We ran r²SCAN on In₃GaAs₃P (P4/mmm) and found that its V/N is 21.5 Å^3/atom.

When Ta2MoO8 (Cmm2) (at 15 GPa) is calculated with PBEsol, the V/N is 13.0 Å^3/atom.

When Ni3Cu5 (P4mm) is calculated with PET-OMat-S (machine-learned potential), the V/N is 11.3 Å^3/atom.

When InAsO4 (C2221) is calculated with r²SCAN (remark: doubtful: two programs disagree under PBEsol), the V/N is 14.6 Å^3/atom.